First-principles data

Q: What does r²SCAN give for interstitial Au in zinc-blende AlP (space group F-43m)?
A: The Q_Bader(Au), q = +1 is -0.73 e.